First-principles data

crystal	symmetry	theory	mean Bader effective charge Q<sub>B</sub> of N [e]	mean Bader effective charge Q<sub>B</sub> of H [e]	mean Bader effective charge Q<sub>B</sub> of Pd [e]	mean Bader effective charge Q<sub>B</sub> of C [e]	mean Bader effective charge Q<sub>B</sub> of As [e]	mean Bader effective charge Q<sub>B</sub> of O [e]
C<sub>36</sub>H<sub>30</sub>As<sub>2</sub>N<sub>2</sub>O<sub>4</sub>Pd	P-1, #2	r²SCAN+rVV10	0.47	0.07	0.38	-0.09	1.04	-0.55